Computed values

With r2SCAN, we obtain for cubic CuAgAuAl [F-43m] a reflection dip wavelength λ_dip of 520 nm and a reflectivity at the dip wavelength of 24 %.